First-principles data

| crystal | space group | functional | remark | result |
|---|---|---|---|---|
| M-type GdTaO4 | C2/c | DFT (r2SCAN) | - | field gradient Vzz (Gd) -7.81 ×10²¹ V/m²; field gradient's asymmetry (Gd) 0.97; quadrupole coupling size (Gd) 240 MHz; highest NQR line (Gd) 137 MHz; field gradient Vzz (Ta) -25.8 ×10²¹ V/m²; field gradient's asymmetry (Ta) 0.15 |
| Ba$_3$Sn$_2$ | #96 | DFT (r2SCAN) | - | mean Bader basin volume (Ba) 32.8 Å³; mean Bader basin volume (Sn) 51.3 Å³ |
| RbCdRhBr$_6$ | #149 | r2SCAN+rVV10 | - | theoretical band gap 2.0 eV |
| CaCuAu4Zn2 | R-3m | DFT (r2SCAN) | - | resistivity times mean free path along worst axis 27.1 ×10⁻¹⁶ Ω m² |
| ZrIr$_6$Si$_4$ | #187 | DFT (r2SCAN) | - | interband ε2 (3 eV) 18; interband ε2 (5 eV) 11 |
| Y$_5$IrPd$_4$ | #123 | DFT (r2SCAN) | metallic, and in good metals electrons carry most of the heat | bulk over shear modulus 3.03; longitudinal sound speed 4.21 km/s; transverse sound speed 2.01 km/s; mean sound speed 2.27 km/s; Debye temperature 244 K; minimum lattice thermal conductivity 0.60 W/(m K) |
| Hf$_2$Ni$_2$Ir$_4$B | #139 | DFT (r2SCAN) | - | electrons per atom (filled shells, Hf 5d) 2.9; band centre from the Fermi level (filled shells, Hf 5d) -3.59 eV; electrons per atom (filled shells, Ni 3d) 8.8; band centre from the Fermi level (filled shells, Ni 3d) -2.12 eV; electrons per atom (filled shells, Ir 5d) 8.0; band centre from the Fermi level (filled shells, Ir 5d) -3.46 eV |
| V3O5F3 | Cc | r2SCAN+U | - | elastic constant (C44) 45.4 GPa; elastic constant (C55) 37.1 GPa; elastic constant (C66) 22.8 GPa; elastic constant (C15) -9.7 GPa; elastic constant (C25) -0.8 GPa; elastic constant (C35) -2.1 GPa |
| La$_6$SiAs$_2$Te$_3$ | #12 | r2SCAN+rVV10 | - | elastic constant (C11) 144 GPa; elastic constant (C12) 20.7 GPa; elastic constant (C13) 26.7 GPa; elastic constant (C22) 110 GPa; elastic constant (C23) 60.8 GPa; elastic constant (C33) 103 GPa |
| Ba$_2$GeBi$_2$ | #14 | r2SCAN with spin–orbit coupling | - | valence spin splitting 0.00 meV; valence spin splitting coefficient α 0.00 eV Å; conduction spin splitting 0.00 meV; conduction spin splitting coefficient α 0.00 eV Å |
| DyCoSi | #62 | DFT (r2SCAN) | - | largest spin moment within a sphere without 4f moments 1.01 μB; mean spin splitting in the top 1 eV of filled states 0.044 eV; mean spin splitting in the bottom 1 eV of empty states 0.072 eV; largest spin polarisation of a current 14 %; best other order less best altermagnet 22 meV per magnetic atom |
| C13H14OS | P-1 | r2SCAN+rVV10 shifted to the HSE06 gap | - | refractive index at long wavelengths 1.88; electronic permittivity 3.55; refractive index at 589 nm 2.00; birefringence at long wavelengths 0.494; birefringence at 589 nm 0.675; Abbe number 7.0 |